Computed values

Formula & Space group & System & Method & Remark & Result \\
\hline
ordered CuIn$_{0.5}$Ga$_{0.5}$Te$_2$ & No. 121 & - & HSE06 & doubtful: it includes the strain energy of another functional's geometry & E$_{form}$ -0.42 eV per atom \\
Ag1 As1 K1 Rb1 & No. 11 & - & r2SCAN & - & volume per atom 31.4 A^3/atom \\
Mn4OsGe & Cmmm & - & HSE06 & doubtful & volume per atom 15.8 A^3/atom \\
Cu & Fm-3m & +3% uniaxial strain along [001] & PET-OMat-S (machine-learned potential) & - & strain-induced change in total energy 2.562 meV per atom; uniaxial stress (tension positive) 2.396 GPa \\
zinc-blende MnTe & - & (111) plane strained biaxially by +0.75% & HSE06 & - & net spin moment 2.50 Bohr magnetons per atom \\
Re3 S4 Te2 & No. 156 & - & LDA & doubtful: it includes the strain energy of another functional's geometry & E$_{form}$ -0.20 eV per atom \\
MgCdHgTe3 & C2221 & - & MN12-SX & doubtful: differences from other cells or methods may come from unequal k-meshes, smearings or other settings & calculated energy band gap 1.44 eV \\
C7 Ge2 Si3 & No. 38 & - & LDA & doubtful: it includes the strain energy of another functional's geometry & E$_{form}$ 1.01 eV per atom \\